Simulation summary

amorphous SiO2 bearing 4.1 OH per nm², with adsorbed BF3, coverage 0.69 per nm², reacted: split into BF2 (on O) and F (on Si), 1 B-F bond opened by r2SCAN+rVV10 (remark: this method missed its lab check; one small patch, and a learned potential made the glass; the surface is metastable, as it has a lower form; other products may be lower) -> reactive adsorption energy from the gas (negative if exothermic) -1.48 eV
EtCOOH adsorbed on Si(100)-(2×1), with one OH and one H on each dimer, and every OH on the same side of the row, coverage 0.85 per nm², reacted: 1 of its O on 1 Si, 1 of its C on 1 Si, inserted into a surface bond, and in the surface 1 Si-Si bond opened by rev-vdW-DF2//r2SCAN+rVV10 (remark: not checked against measurements; other products may be lower) -> reactive adsorption energy from the gas (negative if exothermic) -0.79 eV